{"formula": "a-InGaZnO4 obtained at a quenching rate of 3 K ps⁻¹", "case": "O atom (bonded to 1 In, 1 Ga and 1 Zn at 1.86 to 2.09 Å), quenched sample no. 1, free of defects", "xc": "LAK on r²SCAN geometries", "remark": "such values missed their lab check; a learned potential made the glass", "¹⁷O C_Q [MHz]": 4.63}